DFT results

[transition-state theory on RPBE//r2SCAN+rVV10] α-cristobalite SiO₂ (101) slab, Si-CH₃ coverage 4.9 nm⁻², etch step (*O)3Si(CH3) + HCl(g) → (*O)2SiCl(CH3) + *OH (HCl breaking the Si-O back bond), 1.63 nm² cell (remark: r2SCAN+rVV10 missed its lab check on barriers): log10(r/s⁻¹) for barrier crossing per vacant site from the gas at 1 Torr and 25 °C = -29.6, log10(r/s⁻¹) for barrier crossing per vacant site from the gas at 1 Torr and 250 °C = -15.9, log10(r/s⁻¹) for barrier crossing per vacant site from the gas at 1 Torr and 600 °C = -8.6
[transition-state theory on r2SCAN+rVV10] Ge(100)-(2×1), with one F on each dimer atom, etch step (*Ge)2GeF2 + H2O(g) → (*Ge)GeF2(OH) + *GeH (H2O breaking the Ge-Ge back bond; once the site has reacted with 1 F2), 1.28 nm² cell (remark: this method missed its lab check on barriers): log10(r/s⁻¹) for barrier crossing per vacant site from the gas at 1 Torr and 250 °C = -4.2, log10(r/s⁻¹) for barrier crossing per vacant site from the gas at 1 Torr and 600 °C = -1.6, log10 of the rate constant in s⁻¹ for reaction from the adsorbed state at 25 °C = -10.4, log10 of the rate constant in s⁻¹ for reaction from the adsorbed state at 250 °C = -0.6, log10 of the rate constant in s⁻¹ for reaction from the adsorbed state at 600 °C = 4.6